{"compound": "lead chromium fluoride (PbCrF4)", "space_group": "I4/mcm", "method": "r2SCAN+U", "electron density-of-states effective mass [m_e]": 0.40, "300 K effective density of conduction-band states NC [per cm³]": 6.2e+18, "energy of the next same-spin conduction band above the lowest conduction band [eV]": 1.98, "energy distance to the bottom of the conduction band of opposite spin [eV]": 0.30, "mh* [m_e]": 19, "hole density-of-states effective mass [m_e]": 15}
{"compound": "cesium rubidium beryllium arsenide (CsRbBe2As2)", "space_group": "Cm", "method": "r2SCAN+rVV10", "electron density-of-states effective mass [m_e]": 3.4, "300 K effective density of conduction-band states NC [per cm³]": 1.6e+20, "energy separation to the next conduction band [eV]": 0.13, "mh* [m_e]": 0.44, "hole density-of-states effective mass [m_e]": 3.8, "Nv at 300 K [per cm³]": 1.9e+20}